Calculated properties

RPBE//r2SCAN+rVV10 gives the etch step (*CH2)SiF3 + HF(g) + NH3(g) → *CH3 + NH3(g) + SiF4(g) (HF breaking the last Si-C back bond, with NH3 as the proton's relay) on α-cristobalite SiO2(101) at a single-silanol coverage of 4.9 groups/nm² (1.63 nm² surface cell) (remark: r2SCAN+rVV10 missed its lab check on barriers; a barrierless path may exist; a higher saddle may lie on the way; a proton is already shared or passed in the adsorbed state; the saddle covers only a later part of the step) an activation energy from the adsorbed state of 1.55 eV. ωB97M-V//r2SCAN+rVV10 gives the reaction Ge-H* + SiH2Cl2 → Ge-SiH2Cl* + HCl (ligand exchange on a hydrogen-ended surface) on H-terminated Ge(100)-(2×1) with one H per dimer atom (1.28 nm² surface cell) (remark: not checked against measurements) an activation energy from the adsorbed state of 1.93 eV, a ΔE‡ measured from the infinitely separated reactants of 1.57 eV, an activation energy of the reverse reaction starting from the adsorbed products of 1.32 eV and an energetic span of the reaction path, desorption included (largest rise from any state to a later one) of 1.93 eV. HSE06-D3(BJ)//r2SCAN+rVV10 predicts that the etch step (*N)2Si(OH)2 + H2O(g) → (*N)Si(OH)3 + *NH (H2O breaking the Si-N back bond, with a neighbouring group of the surface as the proton's relay; once the site has reacted with 1 H2O) on amorphous Si3N4 with 4.3 NH2 and 4.3 NH per nm² (at the Si that starts bonded to O at 1.65, O at 1.66, N at 1.74 and N at 1.74 Å, whose 1.74 Å bond breaks, 1.16 nm² cell) (remark: r2SCAN+rVV10 missed its lab check on barriers; its edge-sharing tetrahedra may be unusually reactive; one patch of a glass that a learned potential made; one site of one small amorphous model; the surface is metastable, as it has a lower form) has an activation energy from the adsorbed state of 1.44 eV, a transition-state energy minus the sum of the isolated reactant energies of 0.74 eV, a back-reaction barrier of 1.69 eV and an overall energy barrier (largest rise from any state to a later one) of 1.44 eV. HSE06-D3(BJ)//r2SCAN+rVV10 gives the reaction SiH4(g) → SiH3* + H* (dissociative adsorption) at two atoms of one trimer (bare As and bare As) on clean (2×2)-reconstructed GaAs(111)B surface (1.66 nm² surface cell) (remark: r2SCAN+rVV10 missed its lab check on barriers; a lower path may exist) an activation energy from the adsorbed state of 2.02 eV, a ΔE‡ measured from the infinitely separated reactants of 1.63 eV and an overall energy barrier (largest rise from any state to a later one) of 2.02 eV. RPBE//r2SCAN+rVV10 gives the etch step (*Ge)(*Si)GeCl2 + HCl(g) → (*Ge)GeCl3 + *SiH (HCl breaking the Ge-Si back bond; once the site has reacted with 1 HCl) on dimerized Si0.5Ge0.5(100)-(2×1) with all dimer atoms singly capped by chlorine (at the Ge that loses its 2.41 Å bond, starting from Cl at 2.17 and 2.18 Å, Si at 2.41 Å and Ge at 2.45 Å, 1.22 nm² surface cell) (remark: r2SCAN+rVV10 missed its lab check on barriers; a lower path may exist; includes the strain of a crowded layer; one random arrangement of the alloy) an activation energy from the adsorbed state of 2.09 eV, a transition-state energy minus the sum of the isolated reactant energies of 2.16 eV, a back-reaction barrier of 1.89 eV and an overall energy barrier (largest rise from any state to a later one) of 2.16 eV. r2SCAN+rVV10 predicts that the reaction O-ZnCl* + H2O → O-Zn(OH)* + HCl (co-reactant's ligand exchange; following O-H* + ZnCl2 → O-ZnCl* + HCl; the grafted Zn is bonded to one O and one OH of the surface) on amorphous InGaZnO4 surface with 6.9 OH groups per square nanometer (1.16 nm² supercell) (remark: this method missed its lab check on barriers; a lower path may exist; no saddle was found; one patch of a glass that a learned potential made) has an activation energy from the adsorbed state of 2.49 eV. r2SCAN+rVV10 predicts that the reaction S-S + NH3 → S-NH2 + H-S of one molecule with one S-S bond in GeS2 glass (avg. over 3 typical bond sites) (remark: barely checked against measurements; a learned potential made the glass; probably about 0.2 eV too low, to judge by coupled cluster on molecules; many such bonds gave no path; at some sites it includes the molecule's move from another atom, where it may react more easily) has an activation energy relative to the molecule's lowest-energy state next to the bond of 2.19 eV. HSE06-D3(BJ)//r2SCAN+rVV10 with a ωB97M-V cluster correction gives the reaction SiH4(g) + Cl* → SiH3* + HCl(g) (exchange with a surface group; the two bonds swap partners) at a surface Si atom on Cl:Si(111) surface (1.15 nm² supercell) (remark: not checked against measurements; a lower path may exist) an activation energy from the adsorbed state of 4.40 eV, an energy of the activated complex with the isolated reactants taken as zero of 4.23 eV, an E_a,rev (from adsorbed products) of 3.75 eV and an overall barrier for reaction and desorption, taken as the largest uphill energy difference from any earlier to any later state of 4.40 eV. RPBE//r2SCAN+rVV10 gives the reaction WF5* → WF4* + F* (further dissociation; following WF6 → WF5* + F*; the grafted W is bonded to five Co of the surface) on clean (0001) surface of Co (0.84 nm² surface cell) (remark: not checked against measurements) an activation energy barrier (E_a) of -0.02 eV and a reverse barrier height E_b,rev of 0.41 eV.